Simulation summary

At the r2SCAN on r2SCAN+rVV10 geometries level, a surface Hf atom (bonded to 3 O and 4 F, and to N of the adsorbate; 2.1 Å below the adsorbate-free surface's top heavy atom) beside intact adsorbed NH3 on HfO$_{2}$($\bar{1}$11) (monoclinic, fluorinated, F coverage 18.3 nm⁻²) (θ = 0.76 nm⁻²) (remark: the surface is metastable, as it has a lower form; a bond of the surface opens) shows an atoms-in-molecules (AIM) charge on Hf in the ground state of 2.71 e and a final-state partial charge on Hf from Bader analysis, including the charge of the core hole of 2.89 e.